Calculated properties

Crystal & Space group & System & Theory & Remark & Result \\
\hline
InP (indium phosphide) & - & silicon–silicon complex (Si_In–Si_In) & HSE06 hybrid DFT & - & μ_spin(q = +2) 0 μ_B \\
polar orthorhombic hafnium oxide & No. 29 & substitutional tungsten on the hafnium site (W_Hf) & HSE06 hybrid DFT & some electrons of W_Hf(-4) may be the host's own & μ_spin(q = -4) 0 μ_B \\
hexagonal lanthanum oxide & - & germanium–nitrogen complex (Ge_La–N_O) & HSE06 hybrid DFT & the host may rearrange around Ge_La–N_O(-2) & μ_spin(q = -2) 0 μ_B \\
beta-silicon nitride & No. 176 & carbon–germanium complex (C_Si–Ge_Si) & HSE06 hybrid DFT & the host may rearrange around C_Si–Ge_Si(-4); some electrons of C_Si–Ge_Si(-4) may be the host's own; C_Si–Ge_Si(-4) may not be converged & μ_spin(q = -4) 0 μ_B \\
GaAs (gallium arsenide) & - & nitrogen–vacancy complex (N_As–V_Ga) & HSE06 hybrid DFT & another spin is within 0.1 eV & μ_spin(q = -1) 2 μ_B \\
AlN (aluminum nitride) & - & lithium–scandium complex (Li_Al–Sc_Al) & HSE06 hybrid DFT & - & μ_spin(q = 0) 2 μ_B; μ_spin(q = -1) 1 μ_B; μ_spin(q = -2) 0 μ_B \\
Si (silicon) & - & boron–tellurium complex (B_Si–Te_Si) & HSE06 hybrid DFT & - & μ_spin(q = +1) 0 μ_B; μ_spin(q = 0) 1 μ_B \\
hexagonal germanium dioxide & - & yttrium–vacancy complex (Y_Ge–V_O) & HSE06 hybrid DFT & - & μ_spin(q = +1) 0 μ_B \\